DFT results

amorphous multicomponent oxide with In, Ga and Zn cations in a mole ratio of 1:4:1, O atom (bonded to 1 Ga and 2 Zn at 1.84 to 2.02 Å), defect-free quenched configuration #3; r²SCAN with semicore states (remark: such values missed their lab check; a learned potential made the glass); ¹⁷O NMR quadrupolar coupling parameter C_Q 3.37 MHz
hafnon (hafnium silicate), defect pair of titanium at the hafnium position and fluorine at the oxygen position (Ti_Hf–F_O), charge 0, spin 1/2, about Cs symmetry, nucleus: O with 1 Si at 1.62 Å, 1 Ti at 2.01 Å and 1 Hf at 2.21 Å, 2.01 Å from the atom with the most spin; r²SCAN on HSE06 geometries (remark: the sign means little, as η is near 1); ¹⁷O NQCC -2.29 MHz
Si(110), with one H on each top Si atom, then modified (added HCl: 2.4 per nm²), recoil ejection of SiHCl2 from the surface, kick along the outward normal to the group SiHCl2 as a whole, which has 1 Si-Si bond to the surface and whose Si lies 1.19 Å below the highest atom, 1.25 nm² cell at 0 K; r²SCAN molecular dynamics (remark: not checked against measurements); residual outward E_trans of escaped SiHCl2(SiH2) (est., E_recoil = 6.352 eV) 0.01 eV
oxygen interstitial in the subsurface region of Ru(10-11), 10.6 O/nm² adlayer (7 per cell), weakest-bound atom placed in its most stable position at most 2.15 Å beneath the surface, all others adsorbed; rev-vdW-DF2 (remark: a host atom moved far off its site); maximum host-atom displacement induced by all O atoms in the cell 1.43 Å; lattice distortion energy of the host per cell, induced by all O atoms together 3.63 eV
NiF2 surface with (110) orientation, reaction NiBr* + F* + HBr(g) → NiBr2* + HF(g) at a top Ni atom (originally bonded to 5 F), cell area 1.20 nm²; HSE06-D3(BJ)//r²SCAN+rVV10 (remark: not checked against measurements; a state may be metastable); reaction energy of ligand uptake -0.58 eV
monoclinic (P21/c) HfO2 with Mg on 3.12% of the cation sites and Ta on 6.25% of the cation sites, stress-free, one quasi-random Hf29Ta2MgO64 cell; LDA (remark: not checked against measurements); mean electronic dielectric constant 5.02
polar orthorhombic (Pca21) ZrO2 with Sc on 12.5% of the cation sites and W on 6.25% of the cation sites, stress-free, one quasi-random Zr26Sc4W2O64 cell, uniform polarization reversal through the tetragonal structure; HSE06 on r²SCAN+rVV10 geometries; calculated VBM–CBM gap (at the transition state) 3.98 eV
β-Si3N4(0001) with respective NH2 and NH surface densities of 6.0 and 6.0 nm⁻², reaction Al-N-H* + Ti(NMe2)4 → Al-N-Ti(NMe2)3* + HNMe2 (next cycle's ligand exchange; following N-H* + AlMe3 → N-AlMe2* + CH4 and then N-AlMe2* + NH3 → N-AlMe(NH2)* + CH4 and then N-AlMe(NH2)* + NH3 → N-Al(NH2)2* + CH4; the grafted Al is bonded to one N and two NH2 of the surface), simulation cell of area 1.50 nm²; HSE06-D3(BJ)//r²SCAN+rVV10; E_LUMO − E_vac of the slab after reaction, with any gaseous byproduct removed -1.13 eV